At the PBE+D3(BJ) level, a free-standing 2D crystal of Mo3 S4 Se2 (Cm) (2L) shows a cleavage energy Ecl of 0.53 J m⁻².
At the DFT (LDA) level, a free-standing 2D crystal of Sb1 Sc1 Se1 Te2 (R3m) (2L) shows a cleavage energy Ecl of 0.33 J m⁻².